First-principles data

Formula; Symmetry; Method; Energy of formation [eV per atom]; experiment
Ta₂H₇SiAs₃O₁₈; #7; r2SCAN; -1.77; -
rock-salt lead telluride; -; r²SCAN+rVV10; -0.49; formation enthalpy = -70.7 kJ/mol (298 K)
HgCsBr₃; #25; r²SCAN+rVV10; -1.18; -
Ge₂Te₃I₄; #164; r²SCAN+D4; -0.17; -
ZnCu₂O₂; #21; HSE06; -0.72; -
Ti3Nb2Si3C; P63/mcm; r2SCAN; -0.82; -
NbScO₃F₂; #7; r2SCAN; -3.51; -
lead scandium antimonate; #146; HSE06; -1.89; -